α-cristobalite SiO₂(101) with 4.9 single Si-OH groups per nm², reaction O-Ni(C5H5)* + H2O + H2O → O-Ni(OH)* + CpH + H2O (co-reactant's ligand exchange; following O-H* + NiCp2 → O-Ni(C5H5)* + CpH; the grafted Ni is bonded to one O of the surface), 1.63 nm² slab cell
functional: rev-vdW-DF2//r2SCAN+rVV10
remark: not checked against measurements
E_coads of both molecules before reaction, negative = bound: -1.48 eV
energy of reaction between isolated reactants and isolated products: 1.01 eV
reaction energy ΔE, separated reactants → separated products, at the most favorable site found: 0.95 eV
energy of reaction from isolated reactants to adsorbed products, before any product desorbs: -0.81 eV
total desorption energy for the two gaseous byproducts: 1.82 eV